First-principles data

When the Li₂Ba₄Si₄O₁₂Te(101) surface [I-42m] is calculated with r2SCAN, the surface energy per unit area is 0.64 J m-2. When the (101) surface of CuSi2N3 [Cc] is calculated with r2SCAN, the surface energy per unit area is 2.08 J m-2. We ran PBEsol on the Ti₃CuAu₂(100) surface [Pmma] and found that its surface energy per unit area is 1.88 J m-2. When the pyrochlore Sc₂Si₂O₇(110) surface is calculated with r2SCAN (remark: may be polar), the surface energy per unit area is 1.87 J m-2.